Calculations on neutral hydrogen at an interstitial site in Pa₃P₄ (#220) (28-atom cell) with r2SCAN meta-GGA yield a maximum change in position of a host atom of 0.121 Å.